- wurtzite AlN with Y on 25% of the cation sites, with the dopants confined to every second basal plane, stress-free, Al36Y12N48 cell: DFT-LDA ε_11^S (static, ⊥ c) 10.53, static dielectric constant parallel to c at constant strain, ε_∥^S 11.01
- wurtzite ZnO doped with 16.7% Ca on the cation sites, unstressed, disorder represented by a single Zn40Ca8O48 quasirandom cell: DFT-LDA (remark: not checked against measurements) ε_11^S (static, ⊥ c) 8.72, static dielectric constant parallel to c at constant strain, ε_∥^S 10.09
- wurtzite GaN with Gd on 33.3% of the cation sites, (0001) film at 0% biaxial strain, one quasi-random Ga32Gd16N48 cell: DFT (PBEsol) (remark: not checked against measurements) ε_11^S (static, ⊥ c) 12.54, static dielectric constant parallel to c at constant strain, ε_∥^S 15.79
- phosphorus-substituted Al0.75Sc0.25N in the wurtzite structure at an anion-site concentration of 2.08%, unstressed, disorder represented by a single Al36Sc12PN47 quasirandom cell: hybrid DFT (HSE06) ε_11^S (static, ⊥ c) 9.07, static dielectric constant parallel to c at constant strain, ε_∥^S 12.27